DFT results

clean W(110), surface W atom (bonded to 10 W, and to C and O of the adsorbate; level with the adsorbate-free surface's top heavy atom; one of 2 alike) beside the adsorbed product of the step Co(C5H5)(CO)* → Co(C5H5)* + CO* (earlier: CoCp(CO)2 dissociates at its bond to CO), adsorbed at a surface density of 0.88 × 10¹⁴ per cm²; RPBE ΔSCF on r2SCAN+rVV10 geometries (remark: its lab check passed, but had no case like this; the product may have lower forms); W 4f7/2 BE (vs. E_F, one-point calibration to experiment): 31.27 eV; E_B(W 4f7/2) − E_B(substrate W 4f7/2): -0.12 eV